DFT results

Compound & Space group & Theory & Result \\
\hline
Be$_5$Te$_3$Se$_2$ & No. 119 & r²SCAN & volume 20.4 Å³ per atom \\
NaMn3CrSe5 & Ama2 & r²SCAN & shear modulus 32 GPa; Young's modulus 82 GPa \\